Calculated properties

## C at the Σ9 (111)/(-1-15)[1-10] asymmetric tilt grain boundary in fcc Cu, interstitial, 1.0 solute atoms per nm²
DFT-r2SCAN results
remark: a lower structure may exist
nearest-neighbour C–Cu spacing (minimum): 2.00 Å
Bader charge of the C solute: -1.04 e
extra boundary-normal displacement of the grains compared with the clean boundary (positive = expansion): 0.08 Å